YbAu₄ [#12]
functional: HSE12
DOS within ~0.4 eV of E_F: 0.263 states/eV per atom

Y₈Si₃PTe₄ [#166], neutral silicon self-interstitial, 32-atom host supercell
functional: HSE06 hybrid DFT
DOS within ~0.4 eV of E_F: 0.212 states/eV per atom

Y₂Ir₄RhB₄ [#69]
functional: HSE06 hybrid DFT
DOS within ~0.4 eV of E_F: 0.217 states/eV per atom

Ti₃Nb₂W₂N₇ [#156], tantalum-on-niobium substitution (site 1 of 2), Ta doping level: 25%
functional: r2SCAN meta-GGA
DOS within ~0.4 eV of E_F: 0.355 states/eV per atom

Ge4Si5C3 [P3m1], neutral Si vacancy (site 4 of 5), 48-atom cell
functional: GGA-PBEsol
DOS within ~0.4 eV of E_F: 0.215 states/eV per atom

V3WAl2C2 [P3m1], neutral W vacancy, 32-atom cell
functional: HSE06 hybrid DFT
DOS within ~0.4 eV of E_F: 0.377 states/eV per atom

BaSrZn₂ [#160]
functional: GGA-PBEsol
DOS within ~0.4 eV of E_F: 0.960 states/eV per atom

Sc₃O [#167]
functional: r²SCAN+D3(BJ)+SOC
DOS within ~0.4 eV of E_F: 1.009 states/eV per atom

TiFeCo₄ [#216], gold-on-cobalt substitution, 1 out of 16
functional: GAM
remark: doubtful
DOS within ~0.4 eV of E_F: 1.174 states/eV per atom
spin polarisation near the Fermi level: -61.44 %
total magnetic moment per cell: 31.38 μB
maximum local spin moment: 2.970 μB

YPt2Pd3 [R-3m]
functional: vdW-DF3-opt1
DOS within ~0.4 eV of E_F: 0.805 states/eV per atom

Ti₄Ag₂Al₉Fe [#8], two solute atoms far from each other
functional: HSE06 hybrid DFT
DOS within ~0.4 eV of E_F: 0.331 states/eV per atom
spin polarisation near the Fermi level: 8.13 %
total magnetic moment per cell: 3.477 μB
maximum local spin moment: 2.977 μB

YCo₃Ga₂ [#191], neutral gallium self-interstitial, 36-atom host supercell
functional: GGA-PBEsol
DOS within ~0.4 eV of E_F: 1.039 states/eV per atom